formula & space group & theory & bulk modulus B [GPa] & experiment \\
\hline
ZrMnSi$_{2}$ & Immm, no. 71 & DFT (r2SCAN) & 134 & - \\
Hg4In5Te & C2/m & DFT (r2SCAN) & 34 & - \\
Pu$_{4}$C$_{2}$Cl$_{5}$ & Immm, no. 71 & DFT (r2SCAN) & 41 & - \\
LaNi$_{2}$AsN & Cmcm, no. 63 & DFT (r2SCAN) & 148 & - \\
Li2SnS3 & C2/c & DFT (r2SCAN) & 46 & - \\
Y$_{5}$Te$_{7}$ & C2/m, no. 12 & r²SCAN+rVV10 & 55 & - \\
Y$_{3}$Rh$_{7}$P$_{4}$ & C2/m, no. 12 & DFT (r2SCAN) & 175 & - \\
AgAlSeS & Cc, no. 9 & r²SCAN+rVV10 & 64 & - \\
Cr2SiO4 & Fddd & r²SCAN+U & 117 & bulk modulus = 94.7 GPa (thenardite structure, high-pressure structure refinement) \\
Mg5VO6 & C2/m & DFT (r2SCAN) & 171 & - \\
Mo$_{6}$Fe$_{7}$ & R-3m, no. 166 & DFT (r2SCAN) & 188 & - \\
neodymium dioxymonocarbonate & Cmcm, no. 63 & DFT (r2SCAN) & 128 & - \\
Ca$_{2}$Pt$_{3}$Al$_{9}$ & Cmcm, no. 63 & DFT (r2SCAN) & 117 & - \\
Sn$_{2}$Te$_{5}$ & R-3m, no. 166 & DFT (r2SCAN) & 46 & - \\
alpha-KNO3 & Pnma & DFT (r2SCAN) & 20 & - \\
Ti10Si3As3 & P-62m & DFT (r2SCAN) & 142 & - \\
SrIn$_{5}$ & P6/mmm, no. 191 & DFT (r2SCAN) & 37 & - \\
Mg$_{2}$Ga$_{2}$Te$_{5}$ & P-3m1, no. 164 & r²SCAN+rVV10 & 32 & - \\
Ca$_{2}$MnSbO$_{6}$ & P2$_{1}$/m, no. 11 & r²SCAN+U & 152 & - \\
RuIn$_{3}$ & P4$_{2}$/mnm, no. 136 & r²SCAN+rVV10 & 99 & - \\
Ag$_{2}$InAlSe$_{4}$ & I-4, no. 82 & DFT (r2SCAN) & 54 & - \\
Hf$_{5}$N$_{2}$ & R-3m, no. 166 & DFT (r2SCAN) & 169 & - \\
zinc fluorotitanate & R-3, no. 148 & DFT (r2SCAN) & 20 & - \\
Ti3OsB4 & Pmmm & DFT (r2SCAN) & 267 & - \\